MACE-MPA-0 (machine-learned potential) predicts that BaSbAsO6 (P-31m) has a shear modulus (VRH average) of 45.46 GPa, an isotropic Young's modulus in the Voigt–Reuss–Hill (VRH) scheme of 116.7 GPa, a C11 of 210.2 GPa, a C12 of 87.18 GPa, a C13 of 39.58 GPa and a C33 of 113.5 GPa. PET-OMAD-S (machine-learned potential) predicts that RbAlAsH (P63mc) has a shear modulus (VRH average) of 22.53 GPa, an isotropic Young's modulus in the Voigt–Reuss–Hill (VRH) scheme of 55.65 GPa, a C11 of 74.55 GPa, a C12 of 29.66 GPa, a C13 of 16.29 GPa and a C33 of 51.20 GPa. DFT-PBEsol predicts that Nb2Co2SiGe (P-4m2) has a shear modulus (VRH average) of 110.2 GPa, an isotropic Young's modulus in the Voigt–Reuss–Hill (VRH) scheme of 280.2 GPa, a C11 of 351.0 GPa, a C12 of 131.4 GPa and a C13 of 130.3 GPa. PET-OMAD-S (machine-learned potential) predicts that RbBeAs (P63/mmc) (on the lattice of RbBeP) has a shear modulus (VRH average) of 36.20 GPa, an isotropic Young's modulus in the Voigt–Reuss–Hill (VRH) scheme of 88.56 GPa, a C11 of 135.8 GPa, a C12 of 37.28 GPa, a C13 of 17.04 GPa and a C33 of 84.53 GPa. DFT-HSE06 gives Ti7FeN2 (Fm-3m) (remark: not the ground state; doubtful) a shear modulus (VRH average) of 68.68 GPa, an isotropic Young's modulus in the Voigt–Reuss–Hill (VRH) scheme of 181.9 GPa, a C11 of 244.8 GPa, a C12 of 136.2 GPa, a C44 of 80.37 GPa and a Hill-averaged Poisson ratio of 0.324. PET-OMat-S (machine-learned potential) predicts that GeIrSi (Pnma) has a shear modulus (VRH average) of 45.77 GPa, an isotropic Young's modulus in the Voigt–Reuss–Hill (VRH) scheme of 124.8 GPa, a Hill-averaged Poisson ratio of 0.363, a v_L (polycrystal) of 4.558 km s⁻¹, a speed of sound (shear waves, polycrystal) of 2.112 km s⁻¹ and an elastic-constant Debye temperature T_D of 282.2 K. Stillinger-Weber (force field) gives Hg3ZnS4 (Amm2) a shear modulus (VRH average) of 22.65 GPa, an isotropic Young's modulus in the Voigt–Reuss–Hill (VRH) scheme of 61.21 GPa, a Hill-averaged Poisson ratio of 0.351, a v_L (polycrystal) of 3.768 km s⁻¹, a speed of sound (shear waves, polycrystal) of 1.805 km s⁻¹ and an elastic-constant Debye temperature T_D of 210.2 K. PET-OMat-S (machine-learned potential) gives HfIr (P4/mmm) a shear modulus (VRH average) of 57.14 GPa, an isotropic Young's modulus in the Voigt–Reuss–Hill (VRH) scheme of 156.7 GPa, a C11 of 273.6 GPa, a C12 of 141.5 GPa, a C13 of 180.7 GPa and a C33 of 282.6 GPa.